When Pb2SnO4 in P42/mbc is calculated with DFT (r2SCAN), the E_hull is 0.0 meV per atom, the cohesive energy is 4.43 eV/atom, the mass density is 8.06 g/cm^3 and the spin-orbit-corrected formation energy per atom is -1.464 eV/atom.